With PBEsol on HSE06 geometries, we obtain for Cr on Sn's site in rutile SnO2 [P42/mnm] (charge 0, spin 1, about D2h symmetry, nucleus: Cr with 6 O at 1.93 to 1.96 Å, part of the defect and with the most spin) (remark: not checked against measurements) an eQV_zz/h at the ⁵³Cr nucleus of 31.3 MHz.